Relaxed structures from a DFT study of F at the Σ11 (332)[1-10] symmetric tilt grain boundary in fcc Cu

They can include metastable forms and reference structures, such as a clean host or a free molecule. Learned potentials proposed many of the starting structures, and made any amorphous part.

A slab (248 Cu and 1 F atoms), relaxed in r2SCAN with the first 40 atoms held:
249
Lattice="10.1135 0 0 5.0567 11.8591 0 0 0 36.2" pbc="T T F"
Cu 3.795 3.041 16.538
Cu 6.323 3.041 16.538
Cu 8.852 3.041 16.538
Cu 11.379 3.041 16.538
Cu 2.531 0.816 16.65
Cu 5.059 0.816 16.65
Cu 7.587 0.816 16.65
Cu 10.115 0.816 16.65
Cu 6.323 10.397 17.02
Cu 8.852 10.397 17.02
Cu 11.379 10.397 17.02
Cu 13.908 10.397 17.02
Cu 3.795 6.149 17.54
Cu 6.323 6.149 17.54
Cu 8.852 6.149 17.54
Cu 11.379 6.149 17.54
Cu 5.059 8.313 17.496
Cu 7.587 8.313 17.496
Cu 10.115 8.313 17.496
Cu 12.644 8.313 17.496
Cu 1.266 0.22 18.663
Cu 3.795 0.22 18.663
Cu 6.323 0.22 18.663
Cu 8.852 0.22 18.663
Cu 2.531 2.384 18.707
Cu 5.059 2.384 18.707
Cu 7.587 2.384 18.707
Cu 10.115 2.384 18.707
Cu 3.795 4.467 19.183
Cu 6.323 4.467 19.183
Cu 8.852 4.467 19.183
Cu 11.379 4.467 19.183
Cu 5.059 6.745 19.553
Cu 7.587 6.745 19.553
Cu 10.115 6.745 19.553
Cu 12.644 6.745 19.553
Cu 6.323 8.971 19.665
Cu 8.852 8.971 19.665
Cu 11.379 8.971 19.665
Cu 13.908 8.971 19.665
Cu 6.319 11.568 6.49
Cu 8.847 11.568 6.489
Cu 11.376 11.568 6.489
Cu 13.904 11.568 6.49
Cu 5.055 9.452 6.791
Cu 7.583 9.452 6.791
Cu 10.112 9.452 6.79
Cu 12.64 9.452 6.79
Cu 3.791 7.315 7.141
Cu 6.319 7.315 7.141
Cu 8.848 7.315 7.141
Cu 11.376 7.315 7.14
Cu 2.527 5.169 7.492
Cu 5.055 5.169 7.493
Cu 7.584 5.169 7.493
Cu 10.112 5.169 7.493
Cu 3.791 3.024 7.845
Cu 6.32 3.024 7.845
Cu 8.848 3.024 7.844
Cu 11.377 3.024 7.844
Cu 2.527 0.91 8.233
Cu 5.056 0.91 8.233
Cu 7.584 0.91 8.233
Cu 10.112 0.91 8.233
Cu 6.321 10.579 8.696
Cu 8.849 10.578 8.696
Cu 11.377 10.578 8.696
Cu 13.905 10.579 8.696
Cu 5.057 8.394 9.034
Cu 7.585 8.394 9.034
Cu 10.114 8.394 9.033
Cu 12.642 8.394 9.033
Cu 3.792 6.222 9.388
Cu 6.321 6.222 9.388
Cu 8.849 6.222 9.388
Cu 11.378 6.222 9.388
Cu 2.529 4.055 9.75
Cu 5.058 4.055 9.75
Cu 7.586 4.055 9.75
Cu 10.114 4.055 9.75
Cu 1.266 1.914 10.163
Cu 3.794 1.914 10.163
Cu 6.323 1.914 10.163
Cu 8.851 1.914 10.163
Cu 5.059 11.652 10.588
Cu 7.588 11.652 10.588
Cu 10.116 11.652 10.587
Cu 12.644 11.652 10.588
Cu 6.324 9.477 10.933
Cu 8.852 9.477 10.933
Cu 11.38 9.477 10.933
Cu 13.909 9.477 10.933
Cu 5.06 7.301 11.283
Cu 7.588 7.301 11.284
Cu 10.116 7.301 11.283
Cu 12.645 7.301 11.284
Cu 3.795 5.128 11.651
Cu 6.324 5.128 11.651
Cu 8.852 5.128 11.651
Cu 11.381 5.128 11.651
Cu 2.53 2.978 12.059
Cu 5.058 2.978 12.059
Cu 7.586 2.978 12.06
Cu 10.115 2.978 12.06
Cu 1.264 0.864 12.521
Cu 3.793 0.863 12.521
Cu 6.321 0.863 12.521
Cu 8.85 0.864 12.521
Cu 5.057 10.548 12.848
Cu 7.585 10.548 12.849
Cu 10.113 10.549 12.848
Cu 12.642 10.548 12.849
Cu 3.792 8.38 13.185
Cu 6.32 8.38 13.185
Cu 8.848 8.38 13.185
Cu 11.377 8.38 13.185
Cu 5.056 6.209 13.543
Cu 7.585 6.209 13.544
Cu 10.113 6.209 13.543
Cu 12.641 6.209 13.544
Cu 3.793 4.031 13.943
Cu 6.321 4.031 13.943
Cu 8.85 4.031 13.943
Cu 11.378 4.031 13.943
Cu 2.529 1.957 14.466
Cu 5.057 1.957 14.466
Cu 7.586 1.957 14.466
Cu 10.114 1.958 14.467
Cu 6.322 11.607 14.766
Cu 8.851 11.607 14.766
Cu 11.379 11.607 14.765
Cu 13.907 11.607 14.766
Cu 5.058 9.428 15.108
Cu 7.587 9.428 15.108
Cu 10.115 9.429 15.107
Cu 12.643 9.428 15.108
Cu 3.795 7.301 15.438
Cu 6.323 7.301 15.438
Cu 8.852 7.301 15.438
Cu 11.38 7.301 15.438
Cu 2.53 5.069 15.775
Cu 5.059 5.069 15.774
Cu 7.587 5.069 15.775
Cu 10.116 5.07 15.774
Cu 5.058 11.001 20.429
Cu 7.586 11 20.428
Cu 10.115 10.999 20.427
Cu 12.644 11 20.428
Cu 1.265 1.371 20.766
Cu 3.794 1.37 20.766
Cu 6.323 1.37 20.766
Cu 8.851 1.371 20.767
Cu 2.529 3.497 21.096
Cu 5.057 3.497 21.095
Cu 7.586 3.497 21.096
Cu 10.114 3.497 21.097
Cu 3.795 5.675 21.437
Cu 6.32 5.674 21.437
Cu 8.85 5.676 21.436
Cu 11.379 5.676 21.436
Cu 5.057 7.889 21.738
Cu 7.585 7.888 21.734
Cu 10.114 7.887 21.733
Cu 12.642 7.888 21.733
Cu 6.32 9.963 22.259
Cu 8.849 9.962 22.256
Cu 11.378 9.962 22.256
Cu 13.907 9.963 22.26
Cu 2.525 0.279 22.662
Cu 5.055 0.278 22.659
Cu 7.585 0.279 22.662
Cu 10.112 0.279 22.666
Cu 1.262 2.448 23.022
Cu 3.791 2.447 23.02
Cu 6.319 2.447 23.02
Cu 8.848 2.448 23.023
Cu 2.527 4.616 23.353
Cu 5.056 4.61 23.361
Cu 7.584 4.616 23.353
Cu 10.112 4.616 23.355
Cu 3.792 6.793 23.674
Cu 6.32 6.793 23.673
Cu 8.848 6.792 23.676
Cu 11.377 6.792 23.677
Cu 7.585 8.911 24.136
Cu 10.114 8.909 24.134
Cu 12.643 8.911 24.136
Cu 5.057 8.918 24.151
Cu 8.85 11.058 24.55
Cu 6.322 11.06 24.561
Cu 11.381 11.058 24.55
Cu 13.909 11.06 24.562
Cu 2.526 1.369 24.927
Cu 5.058 1.37 24.919
Cu 7.591 1.369 24.928
Cu 10.115 1.368 24.932
Cu 3.785 3.538 25.277
Cu 6.332 3.538 25.277
Cu 8.854 3.542 25.275
Cu 11.377 3.542 25.275
Cu 2.529 5.719 25.606
Cu 5.058 5.72 25.602
Cu 7.587 5.719 25.606
Cu 10.115 5.72 25.609
Cu 3.793 7.842 26.022
Cu 6.32 7.842 26.022
Cu 8.85 7.845 26.025
Cu 11.377 7.844 26.025
Cu 7.584 9.982 26.445
Cu 10.113 9.984 26.446
Cu 12.641 9.982 26.445
Cu 5.056 9.995 26.484
Cu 1.255 0.293 26.847
Cu 3.792 0.298 26.81
Cu 6.317 0.298 26.81
Cu 8.854 0.294 26.848
Cu 2.51 2.455 27.197
Cu 5.055 2.475 27.161
Cu 7.6 2.454 27.198
Cu 10.112 2.454 27.197
Cu 3.792 4.652 27.497
Cu 6.317 4.652 27.497
Cu 8.844 4.653 27.501
Cu 11.378 4.653 27.501
Cu 5.054 6.835 27.944
Cu 7.583 6.835 27.945
Cu 10.11 6.836 27.949
Cu 12.638 6.835 27.945
Cu 6.331 8.928 28.348
Cu 13.89 8.928 28.348
Cu 8.852 8.938 28.352
Cu 11.368 8.938 28.352
Cu 5.053 11.016 28.746
Cu 7.619 11.079 28.679
Cu 10.11 11.094 28.706
Cu 12.601 11.08 28.679
Cu 1.325 1.424 29.121
Cu 3.809 1.397 29.058
Cu 6.298 1.397 29.058
Cu 8.782 1.424 29.121
Cu 5.053 3.546 29.407
Cu 2.537 3.562 29.414
Cu 7.57 3.562 29.414
Cu 10.11 3.588 29.392
Cu 3.792 5.669 29.703
Cu 6.313 5.669 29.702
Cu 8.839 5.677 29.708
Cu 11.38 5.677 29.708
F 10.112 0.432 30.349

A slab (248 Cu and 1 F atoms), relaxed in r2SCAN with the first 40 atoms held:
249
Lattice="10.1135 0 0 5.0567 11.8591 0 0 0 36.2" pbc="T T F"
Cu 3.795 3.041 16.538
Cu 6.323 3.041 16.538
Cu 8.852 3.041 16.538
Cu 11.379 3.041 16.538
Cu 2.531 0.816 16.65
Cu 5.059 0.816 16.65
Cu 7.587 0.816 16.65
Cu 10.115 0.816 16.65
Cu 6.323 10.397 17.02
Cu 8.852 10.397 17.02
Cu 11.379 10.397 17.02
Cu 13.908 10.397 17.02
Cu 3.795 6.149 17.54
Cu 6.323 6.149 17.54
Cu 8.852 6.149 17.54
Cu 11.379 6.149 17.54
Cu 5.059 8.313 17.496
Cu 7.587 8.313 17.496
Cu 10.115 8.313 17.496
Cu 12.644 8.313 17.496
Cu 1.266 0.22 18.663
Cu 3.795 0.22 18.663
Cu 6.323 0.22 18.663
Cu 8.852 0.22 18.663
Cu 2.531 2.384 18.707
Cu 5.059 2.384 18.707
Cu 7.587 2.384 18.707
Cu 10.115 2.384 18.707
Cu 3.795 4.467 19.183
Cu 6.323 4.467 19.183
Cu 8.852 4.467 19.183
Cu 11.379 4.467 19.183
Cu 5.059 6.745 19.553
Cu 7.587 6.745 19.553
Cu 10.115 6.745 19.553
Cu 12.644 6.745 19.553
Cu 6.323 8.971 19.665
Cu 8.852 8.971 19.665
Cu 11.379 8.971 19.665
Cu 13.908 8.971 19.665
Cu 6.302 11.55 6.494
Cu 8.83 11.55 6.494
Cu 11.358 11.55 6.494
Cu 13.887 11.551 6.494
Cu 5.038 9.435 6.796
Cu 7.566 9.435 6.796
Cu 10.094 9.435 6.796
Cu 12.623 9.435 6.796
Cu 3.774 7.299 7.147
Cu 6.303 7.299 7.147
Cu 8.831 7.298 7.147
Cu 11.359 7.299 7.147
Cu 2.51 5.153 7.5
Cu 5.039 5.153 7.499
Cu 7.567 5.153 7.499
Cu 10.096 5.153 7.499
Cu 3.776 3.009 7.851
Cu 6.304 3.009 7.85
Cu 8.832 3.009 7.851
Cu 11.361 3.009 7.85
Cu 2.511 0.894 8.238
Cu 5.04 0.894 8.237
Cu 7.568 0.894 8.237
Cu 10.096 0.894 8.238
Cu 6.305 10.563 8.7
Cu 8.833 10.563 8.7
Cu 11.362 10.563 8.7
Cu 13.89 10.563 8.7
Cu 5.042 8.38 9.038
Cu 7.571 8.38 9.038
Cu 10.099 8.38 9.038
Cu 12.627 8.38 9.038
Cu 3.778 6.208 9.393
Cu 6.306 6.208 9.393
Cu 8.835 6.208 9.393
Cu 11.363 6.209 9.393
Cu 2.515 4.042 9.755
Cu 5.044 4.042 9.755
Cu 7.572 4.042 9.755
Cu 10.1 4.042 9.755
Cu 1.252 1.901 10.167
Cu 3.781 1.901 10.167
Cu 6.309 1.901 10.167
Cu 8.837 1.901 10.167
Cu 5.046 11.64 10.59
Cu 7.574 11.64 10.59
Cu 10.103 11.639 10.59
Cu 12.631 11.639 10.59
Cu 6.311 9.464 10.936
Cu 8.839 9.465 10.936
Cu 11.368 9.465 10.935
Cu 13.896 9.465 10.935
Cu 5.048 7.289 11.287
Cu 7.576 7.289 11.287
Cu 10.104 7.289 11.287
Cu 12.633 7.29 11.287
Cu 3.784 5.117 11.655
Cu 6.313 5.117 11.654
Cu 8.841 5.117 11.654
Cu 11.369 5.117 11.655
Cu 2.519 2.968 12.063
Cu 5.048 2.968 12.063
Cu 7.576 2.968 12.063
Cu 10.104 2.968 12.063
Cu 1.254 0.854 12.522
Cu 3.782 0.854 12.523
Cu 6.311 0.853 12.522
Cu 8.839 0.854 12.523
Cu 5.047 10.54 12.851
Cu 7.575 10.54 12.851
Cu 10.104 10.54 12.851
Cu 12.632 10.54 12.851
Cu 3.783 8.372 13.187
Cu 6.311 8.372 13.188
Cu 8.84 8.372 13.187
Cu 11.368 8.372 13.187
Cu 5.048 6.201 13.545
Cu 7.577 6.201 13.545
Cu 10.105 6.201 13.545
Cu 12.634 6.201 13.545
Cu 3.787 4.025 13.946
Cu 6.315 4.024 13.946
Cu 8.843 4.025 13.946
Cu 11.372 4.025 13.946
Cu 2.523 1.951 14.467
Cu 5.051 1.951 14.466
Cu 7.579 1.951 14.466
Cu 10.108 1.951 14.466
Cu 6.318 11.602 14.767
Cu 8.846 11.601 14.767
Cu 11.374 11.602 14.767
Cu 13.903 11.602 14.767
Cu 5.054 9.424 15.11
Cu 7.582 9.424 15.11
Cu 10.111 9.424 15.11
Cu 12.639 9.424 15.11
Cu 3.791 7.298 15.439
Cu 6.319 7.297 15.438
Cu 8.847 7.297 15.438
Cu 11.376 7.297 15.438
Cu 2.528 5.067 15.776
Cu 5.057 5.067 15.775
Cu 7.584 5.067 15.776
Cu 10.113 5.067 15.776
Cu 5.059 10.997 20.427
Cu 7.589 10.997 20.427
Cu 10.117 10.997 20.429
Cu 12.644 10.997 20.428
Cu 1.268 1.367 20.765
Cu 3.797 1.367 20.766
Cu 6.325 1.367 20.766
Cu 8.853 1.367 20.766
Cu 2.529 3.493 21.093
Cu 5.059 3.494 21.093
Cu 7.588 3.495 21.094
Cu 10.118 3.493 21.093
Cu 3.796 5.673 21.435
Cu 6.324 5.672 21.434
Cu 8.852 5.673 21.434
Cu 11.381 5.676 21.441
Cu 5.059 7.884 21.733
Cu 7.589 7.884 21.733
Cu 10.118 7.884 21.735
Cu 12.644 7.884 21.735
Cu 6.324 9.956 22.255
Cu 8.854 9.957 22.258
Cu 11.381 9.957 22.263
Cu 13.907 9.957 22.258
Cu 2.532 0.271 22.66
Cu 5.06 0.272 22.663
Cu 7.587 0.272 22.663
Cu 10.116 0.271 22.66
Cu 1.267 2.436 23.023
Cu 3.795 2.442 23.015
Cu 6.323 2.443 23.017
Cu 8.851 2.442 23.015
Cu 2.532 4.61 23.347
Cu 10.116 4.61 23.348
Cu 5.06 4.612 23.351
Cu 7.589 4.612 23.351
Cu 3.796 6.788 23.674
Cu 6.325 6.787 23.673
Cu 8.854 6.788 23.674
Cu 11.382 6.792 23.688
Cu 5.062 8.903 24.135
Cu 7.592 8.903 24.135
Cu 10.12 8.904 24.145
Cu 12.646 8.903 24.146
Cu 6.328 11.05 24.548
Cu 8.861 11.048 24.556
Cu 11.385 11.048 24.562
Cu 13.91 11.048 24.556
Cu 2.546 1.355 24.925
Cu 5.067 1.359 24.922
Cu 7.59 1.358 24.922
Cu 10.112 1.355 24.924
Cu 3.801 3.536 25.262
Cu 6.329 3.536 25.265
Cu 8.856 3.536 25.263
Cu 11.385 3.536 25.259
Cu 2.536 5.712 25.6
Cu 5.065 5.713 25.606
Cu 7.593 5.713 25.606
Cu 10.122 5.712 25.601
Cu 3.802 7.835 26.023
Cu 6.328 7.836 26.025
Cu 8.854 7.835 26.023
Cu 11.384 7.848 26.06
Cu 5.065 9.98 26.442
Cu 7.59 9.98 26.442
Cu 10.127 9.974 26.479
Cu 12.641 9.974 26.479
Cu 1.27 0.291 26.804
Cu 3.815 0.271 26.839
Cu 6.326 0.273 26.839
Cu 8.838 0.271 26.839
Cu 2.533 2.458 27.158
Cu 5.06 2.458 27.161
Cu 7.594 2.458 27.161
Cu 10.122 2.458 27.158
Cu 3.798 4.635 27.496
Cu 6.327 4.635 27.499
Cu 8.855 4.636 27.496
Cu 11.383 4.636 27.492
Cu 10.106 6.808 27.94
Cu 12.66 6.807 27.939
Cu 5.068 6.815 27.95
Cu 7.584 6.816 27.951
Cu 3.834 8.922 28.322
Cu 6.327 8.936 28.349
Cu 8.819 8.922 28.322
Cu 11.383 8.857 28.398
Cu 5.082 11.092 28.7
Cu 7.57 11.092 28.7
Cu 10.053 11.116 28.762
Cu 12.713 11.115 28.762
Cu 6.326 1.43 29.041
Cu 1.27 1.391 29.053
Cu 3.785 1.405 29.057
Cu 8.868 1.405 29.057
Cu 2.53 3.531 29.402
Cu 5.057 3.533 29.409
Cu 7.596 3.533 29.409
Cu 10.123 3.531 29.402
Cu 3.798 5.643 29.704
Cu 6.326 5.64 29.709
Cu 8.854 5.643 29.705
Cu 11.383 5.648 29.696
F 11.383 10.171 30.004

A slab (247 Cu and 1 F atoms), relaxed in r2SCAN with the first 40 atoms held:
248
Lattice="10.1135 0 0 5.0567 11.8591 0 0 0 36.2" pbc="T T F"
Cu 3.795 3.041 16.538
Cu 6.323 3.041 16.538
Cu 8.852 3.041 16.538
Cu 11.379 3.041 16.538
Cu 2.531 0.816 16.65
Cu 5.059 0.816 16.65
Cu 7.587 0.816 16.65
Cu 10.115 0.816 16.65
Cu 6.323 10.397 17.02
Cu 8.852 10.397 17.02
Cu 11.379 10.397 17.02
Cu 13.908 10.397 17.02
Cu 3.795 6.149 17.54
Cu 6.323 6.149 17.54
Cu 8.852 6.149 17.54
Cu 11.379 6.149 17.54
Cu 5.059 8.313 17.496
Cu 7.587 8.313 17.496
Cu 10.115 8.313 17.496
Cu 12.644 8.313 17.496
Cu 1.266 0.22 18.663
Cu 3.795 0.22 18.663
Cu 6.323 0.22 18.663
Cu 8.852 0.22 18.663
Cu 2.531 2.384 18.707
Cu 5.059 2.384 18.707
Cu 7.587 2.384 18.707
Cu 10.115 2.384 18.707
Cu 3.795 4.467 19.183
Cu 6.323 4.467 19.183
Cu 8.852 4.467 19.183
Cu 11.379 4.467 19.183
Cu 5.059 6.745 19.553
Cu 7.587 6.745 19.553
Cu 10.115 6.745 19.553
Cu 12.644 6.745 19.553
Cu 6.323 8.971 19.665
Cu 8.852 8.971 19.665
Cu 11.379 8.971 19.665
Cu 13.908 8.971 19.665
Cu 6.318 11.563 6.494
Cu 8.847 11.563 6.493
Cu 11.375 11.563 6.493
Cu 13.903 11.563 6.493
Cu 5.054 9.448 6.795
Cu 7.582 9.448 6.795
Cu 10.111 9.448 6.794
Cu 12.639 9.448 6.794
Cu 3.79 7.311 7.144
Cu 6.319 7.311 7.144
Cu 8.847 7.311 7.145
Cu 11.375 7.311 7.145
Cu 2.526 5.165 7.497
Cu 5.054 5.165 7.497
Cu 7.583 5.165 7.497
Cu 10.111 5.165 7.497
Cu 3.791 3.021 7.848
Cu 6.319 3.02 7.848
Cu 8.848 3.02 7.849
Cu 11.376 3.02 7.848
Cu 2.526 0.906 8.236
Cu 5.055 0.906 8.236
Cu 7.583 0.906 8.236
Cu 10.111 0.906 8.237
Cu 6.32 10.574 8.699
Cu 8.848 10.574 8.699
Cu 11.376 10.574 8.699
Cu 13.905 10.574 8.699
Cu 5.056 8.39 9.037
Cu 7.585 8.39 9.037
Cu 10.113 8.39 9.037
Cu 12.641 8.39 9.036
Cu 3.792 6.219 9.391
Cu 6.32 6.219 9.391
Cu 8.848 6.219 9.391
Cu 11.377 6.219 9.391
Cu 2.529 4.052 9.754
Cu 5.057 4.052 9.753
Cu 7.586 4.052 9.753
Cu 10.114 4.052 9.754
Cu 1.265 1.911 10.166
Cu 3.794 1.911 10.166
Cu 6.322 1.911 10.165
Cu 8.85 1.911 10.166
Cu 5.059 11.649 10.59
Cu 7.587 11.649 10.59
Cu 10.116 11.649 10.589
Cu 12.644 11.649 10.589
Cu 6.323 9.473 10.935
Cu 8.851 9.474 10.935
Cu 11.38 9.473 10.935
Cu 13.908 9.474 10.935
Cu 5.059 7.298 11.286
Cu 7.587 7.298 11.286
Cu 10.116 7.298 11.286
Cu 12.644 7.298 11.286
Cu 3.795 5.125 11.653
Cu 6.323 5.125 11.653
Cu 8.851 5.125 11.654
Cu 11.38 5.125 11.654
Cu 2.529 2.975 12.062
Cu 5.058 2.975 12.061
Cu 7.586 2.976 12.062
Cu 10.114 2.975 12.062
Cu 1.264 0.861 12.523
Cu 3.792 0.861 12.522
Cu 6.321 0.861 12.522
Cu 8.849 0.861 12.523
Cu 10.113 10.546 12.849
Cu 12.641 10.546 12.85
Cu 5.056 10.546 12.85
Cu 7.584 10.546 12.85
Cu 3.791 8.378 13.186
Cu 6.319 8.378 13.187
Cu 8.848 8.378 13.186
Cu 11.376 8.378 13.187
Cu 5.056 6.207 13.545
Cu 7.584 6.207 13.545
Cu 10.112 6.207 13.545
Cu 12.641 6.207 13.545
Cu 3.793 4.03 13.944
Cu 6.321 4.03 13.944
Cu 8.849 4.029 13.945
Cu 11.378 4.029 13.945
Cu 2.529 1.956 14.467
Cu 5.057 1.956 14.467
Cu 7.585 1.956 14.467
Cu 10.114 1.956 14.467
Cu 6.322 11.606 14.767
Cu 8.85 11.605 14.766
Cu 11.379 11.606 14.766
Cu 13.907 11.605 14.767
Cu 5.058 9.427 15.109
Cu 7.586 9.427 15.109
Cu 10.114 9.428 15.108
Cu 12.643 9.428 15.108
Cu 3.795 7.3 15.438
Cu 6.322 7.3 15.439
Cu 8.85 7.3 15.439
Cu 11.379 7.3 15.439
Cu 2.53 5.068 15.776
Cu 5.059 5.068 15.775
Cu 7.587 5.069 15.775
Cu 10.115 5.068 15.775
Cu 5.06 11 20.427
Cu 7.586 10.999 20.427
Cu 10.115 11 20.424
Cu 12.644 10.999 20.425
Cu 1.266 1.372 20.766
Cu 3.794 1.371 20.764
Cu 6.323 1.371 20.763
Cu 8.852 1.371 20.765
Cu 2.529 3.497 21.096
Cu 5.057 3.496 21.095
Cu 7.587 3.496 21.095
Cu 10.116 3.497 21.096
Cu 3.794 5.674 21.439
Cu 6.322 5.675 21.437
Cu 8.851 5.673 21.439
Cu 11.379 5.673 21.438
Cu 5.06 7.884 21.737
Cu 7.583 7.884 21.737
Cu 10.114 7.883 21.733
Cu 12.643 7.883 21.732
Cu 11.379 9.957 22.249
Cu 6.322 9.961 22.259
Cu 8.85 9.961 22.253
Cu 13.907 9.96 22.252
Cu 2.528 0.278 22.661
Cu 5.056 0.277 22.655
Cu 7.585 0.277 22.654
Cu 10.114 0.278 22.661
Cu 1.264 2.447 23.026
Cu 3.79 2.447 23.02
Cu 6.32 2.446 23.016
Cu 8.852 2.447 23.019
Cu 2.528 4.612 23.359
Cu 5.059 4.613 23.355
Cu 7.585 4.613 23.355
Cu 10.115 4.612 23.359
Cu 3.794 6.788 23.679
Cu 6.322 6.781 23.69
Cu 8.85 6.787 23.678
Cu 11.379 6.787 23.677
Cu 5.057 8.907 24.133
Cu 7.588 8.907 24.133
Cu 10.116 8.904 24.128
Cu 12.643 8.904 24.129
Cu 8.854 11.056 24.547
Cu 11.381 11.052 24.539
Cu 13.909 11.056 24.547
Cu 6.324 11.062 24.555
Cu 2.529 1.368 24.928
Cu 5.058 1.365 24.914
Cu 7.591 1.365 24.914
Cu 10.12 1.368 24.928
Cu 3.794 3.54 25.272
Cu 6.324 3.538 25.27
Cu 8.855 3.541 25.272
Cu 11.381 3.537 25.286
Cu 2.53 5.711 25.616
Cu 5.048 5.707 25.623
Cu 7.6 5.707 25.623
Cu 10.119 5.712 25.616
Cu 3.794 7.841 26.023
Cu 6.323 7.84 26.018
Cu 8.852 7.842 26.023
Cu 11.38 7.838 26.018
Cu 5.062 9.981 26.438
Cu 7.583 9.982 26.438
Cu 10.116 9.978 26.438
Cu 12.642 9.978 26.438
Cu 3.782 0.291 26.809
Cu 6.321 0.285 26.8
Cu 8.86 0.291 26.809
Cu 1.264 0.314 26.859
Cu 2.515 2.445 27.202
Cu 10.128 2.444 27.202
Cu 5.058 2.462 27.16
Cu 7.585 2.462 27.16
Cu 3.767 4.615 27.533
Cu 6.321 4.649 27.495
Cu 8.876 4.615 27.533
Cu 11.377 4.619 27.529
Cu 5.062 6.838 27.939
Cu 7.579 6.838 27.939
Cu 10.108 6.832 27.936
Cu 12.646 6.832 27.936
Cu 6.321 8.948 28.346
Cu 8.851 8.936 28.347
Cu 11.377 8.94 28.342
Cu 13.903 8.936 28.347
Cu 5.041 11.075 28.666
Cu 7.599 11.075 28.666
Cu 10.118 11.08 28.694
Cu 12.635 11.08 28.694
Cu 3.842 1.369 29.017
Cu 8.798 1.368 29.016
Cu 6.32 1.379 29.059
Cu 5.073 3.534 29.399
Cu 7.568 3.533 29.399
Cu 2.591 3.529 29.459
Cu 10.05 3.528 29.458
Cu 3.81 5.681 29.694
Cu 6.32 5.661 29.7
Cu 8.83 5.68 29.694
Cu 11.377 5.72 29.677
F 1.264 2.817 30.68
